First-principles data

Crystal	Symmetry	Case	Method	Moment within spheres of topmost atoms (Mn) [μB]
SrMn(SeO3)2	P21/c	(011) surface, ending in O over Mn	r2SCAN+U	4.11